alpha-TiNBr (Pmmn) / r2SCAN + spin-orbit coupling (remark: The undoped crystal's own electrons and holes change the coefficient by 10 μV/K or more up to 10¹⁸ per cm³ at 900 K, and the second set's often at heavier doping and lower temperature too. Those values hang on the gap, and on giving electrons and holes the same relaxation time. r2SCAN usually makes a gap too narrow. HSE06 gives these bands a gap of 1.61 eV) / undoped Seebeck coefficient (600 K) 37 μV/K / undoped Seebeck coefficient (900 K) 37 μV/K
Cu3VSe2S2 (Cmm2) / r2SCAN + spin-orbit coupling (remark: The undoped crystal's own electrons and holes change the coefficient by 10 μV/K or more up to 10¹⁸ per cm³ at 900 K, and the second set's often at heavier doping and lower temperature too. Those values hang on the gap, and on giving electrons and holes the same relaxation time. r2SCAN usually makes a gap too narrow. HSE06 gives these bands a gap of 1.77 eV) / undoped Seebeck coefficient (a, 600 K) 545 μV/K / undoped Seebeck coefficient (a, 900 K) 436 μV/K / undoped Seebeck coefficient (b, 600 K) 573 μV/K / undoped Seebeck coefficient (b, 900 K) 466 μV/K / undoped Seebeck coefficient (c, 600 K) 554 μV/K / undoped Seebeck coefficient (c, 900 K) 455 μV/K
stannite-type Cu2CdGeTe4 / r2SCAN + spin-orbit coupling (remark: The undoped crystal's own electrons and holes change the coefficient by 10 μV/K or more up to 10¹⁹ per cm³ at 300 K, up to 10²⁰ at 600 K and up to 10²⁰ at 900 K, and the second set's often at heavier doping and lower temperature too. Those values, of which some even have their sign reversed, hang on the gap, and on giving electrons and holes the same relaxation time. r2SCAN usually makes a gap too narrow. HSE06 gives these bands a gap of 0.48 eV) / undoped Seebeck coefficient (a, 300 K) -62 μV/K / undoped Seebeck coefficient (a, 600 K) -56 μV/K / undoped Seebeck coefficient (a, 900 K) -42 μV/K / undoped Seebeck coefficient (c, 300 K) -19 μV/K / undoped Seebeck coefficient (c, 600 K) -11 μV/K / undoped Seebeck coefficient (c, 900 K) 9 μV/K
copper niobium oxide (CuNb13O33) (C2/m, No. 12) / r2SCAN + spin-orbit coupling (remark: The undoped crystal's own electrons and holes change the coefficient by 10 μV/K or more up to 10¹⁹ per cm³ at 900 K, and the second set's often at heavier doping and lower temperature too. Those values, of which some even have their sign reversed, hang on the gap, and on giving electrons and holes the same relaxation time. r2SCAN usually makes a gap too narrow. HSE06 gives these bands a gap of 1.96 eV; The holes are so heavy that they may hop rather than move in bands, which the calculation assumes) / undoped Seebeck coefficient (600 K) -670 μV/K / undoped Seebeck coefficient (900 K) -464 μV/K
C8HCsN4O2 (P-1, No. 2) / r2SCAN + spin-orbit coupling / undoped Seebeck coefficient (900 K) 875 μV/K
Ba2BiSbS5 (Cmc2_1, No. 36) / r2SCAN + spin-orbit coupling (remark: The undoped crystal's own electrons and holes change the coefficient by 10 μV/K or more up to 10²⁰ per cm³ at 300 K, up to 10²⁰ at 600 K and up to 10²⁰ at 900 K, and the second set's often at heavier doping and lower temperature too. Those values hang on the gap, and on giving electrons and holes the same relaxation time. r2SCAN can close a real gap. HSE06 gives these bands a gap of 0.22 eV) / undoped Seebeck coefficient (300 K) 25 μV/K / undoped Seebeck coefficient (600 K) 26 μV/K / undoped Seebeck coefficient (900 K) 27 μV/K
Ag2HgGeTeSe3 (Cm, No. 8) / r2SCAN + spin-orbit coupling (remark: The undoped crystal's own electrons and holes change the coefficient by 10 μV/K or more up to 10¹⁹ per cm³ at 300 K, up to 10²⁰ at 600 K and up to 10²⁰ at 900 K, and the second set's often at heavier doping and lower temperature too. Those values, of which some even have their sign reversed, hang on the gap, and on giving electrons and holes the same relaxation time. r2SCAN usually makes a gap too narrow. HSE06 gives these bands a gap of 0.35 eV) / undoped Seebeck coefficient (third, 300 K) -109 μV/K / undoped Seebeck coefficient (third, 600 K) -125 μV/K / undoped Seebeck coefficient (third, 900 K) -136 μV/K
AgAuAl2O4 (P-6m2) / HSE06 + spin-orbit coupling / undoped Seebeck coefficient (a, 900 K) 505 μV/K / undoped Seebeck coefficient (c, 900 K) -869 μV/K